First-principles data

PET-OMAD-S (machine-learned potential) predicts that beta-brass (CuZn) (Pm-3m) (+0.75% biaxial strain in the (111) plane) has an energy relative to the unstrained cell of 1.170 meV/atom and a mean in-plane stress, positive in tension of 2.001 GPa.
HSE06+D3 predicts that thiourea (thiocarbamide) (Pnma) (+2.4% uniaxial strain along [001]) (remark: doubtful: the cell may not be fully relaxed) has an energy relative to the unstrained cell of -0.028 meV/atom and a uniaxial stress, positive in tension of 0.344 GPa.
HSE predicts that Sr2NiO3Cl (P4/nmm) has an energy of formation of -2.18 eV/atom.
r²SCAN predicts that PdSn6 (P4/mmm) has an energy of formation of 0.04 eV/atom.